* Ti9Fe2Ru18B8 (#127): r²SCAN ρλ figure of merit along the worst transport axis 112 ×10⁻¹⁶ Ω m²